DFT results

* bare α-quartz SiO₂(0001), dangling bonds closed as Si–O–Si bridges, etch step (*O)3SiF + HF(g) + HF(g) → (*O)2SiF2 + *OH + HF(g) (HF breaking the Si-O back bond, with a second HF as the proton's relay; once the site has reacted with 1 HF), 1.44 nm² slab model: transition-state theory on r2SCAN+rVV10 (remark: this method missed its lab check on barriers; the products lie above the transition state) log₁₀[k(25 °C)/s⁻¹] for reaction from the adsorbed complex 0.5, log₁₀[k(250 °C)/s⁻¹] for reaction from the adsorbed complex 5.0, log₁₀[k(600 °C)/s⁻¹] for reaction from the adsorbed complex 7.3